DFT results

Within PET-OMAD-S (machine-learned potential), Bi_W in Nb3WMo4 (P4/mmm, no. 123) (1 in 4) is found to have a substitutional energy of 2.48 eV.